1. Bi10Ge4O23 [P1], (011) slab: r²SCAN (remark: may be polar) surface formation energy 0.81 J m⁻²
2. Ba10V6O25 [P-6], (0001) slab: r²SCAN+rVV10 surface formation energy 0.66 J m⁻²
3. YAgF4 [Cm], (110) slab: r²SCAN surface formation energy 0.64 J m⁻²
4. Th2O2S [P-3m1], (10-12) slab: GGA-PBEsol surface formation energy 1.11 J m⁻²
5. Zr6Ni7Sn6 [P3m1], (01-13) slab, NSP calculation: r²SCAN surface formation energy 1.92 J m⁻²
6. La2Tm3Ru2 [P-1], (01-1) slab: r²SCAN surface formation energy 0.95 J m⁻²
7. CdIn2GeP4 [I-4], (102) surface: r²SCAN+rVV10 (remark: may be polar) surface formation energy 0.95 J m⁻²
8. Mg3V2O8 [Cmce], (131) surface: r²SCAN+rVV10 surface formation energy 1.15 J m⁻²
9. AlSbO4 [P-421m], (100) surface: r²SCAN+rVV10 surface formation energy 1.74 J m⁻²
10. PbSnGe2Se4 [Pm], (100) surface: r²SCAN surface formation energy 0.12 J m⁻²
11. C49 titanium disilicide, (130) slab: GGA-PBEsol surface formation energy 1.94 J m⁻²
12. Sr4Bi2Te [I-42d], (100) surface: r²SCAN+rVV10 surface formation energy 0.62 J m⁻²
13. Mg15Hf16WN32 [Pmm2], (111) slab: r²SCAN surface formation energy 2.80 J m⁻²
14. TiPt2Zn [Pmmn], (010) surface: r²SCAN surface formation energy 1.63 J m⁻²
15. K2SeCl4 [I4/mmm], (213) slab: r²SCAN+rVV10 surface formation energy 0.20 J m⁻²
16. Ti2BN [I4_1/amd], (112) slab: r²SCAN surface formation energy 2.07 J m⁻²
17. Ni3Pd4 [C2/m], (001) surface: r²SCAN surface formation energy 1.87 J m⁻²
18. BaCo2Al9 [P6/mmm], (30-31) slab, NSP calculation: r²SCAN surface formation energy 1.45 J m⁻²
19. Lu2Zn6Th2O6S7 [P3m1], (01-12) slab: r²SCAN (remark: may be polar) surface formation energy 0.82 J m⁻²
20. Li12InAl3Sb8 [P-4], (111) slab: r²SCAN+rVV10 (remark: may be polar) surface formation energy 0.59 J m⁻²
21. iridarsenite (iridium diarsenide), (010) slab: r²SCAN surface formation energy 1.50 J m⁻²
22. TaWSi4 [P4/mmm], (110) slab: r²SCAN surface formation energy 2.40 J m⁻²
23. NiPdSi2 [P2_1/m], (011) slab, NSP calculation: r²SCAN surface formation energy 1.42 J m⁻²
24. Ti2AgN [P-3m1], (0001) slab: r²SCAN surface formation energy 0.95 J m⁻²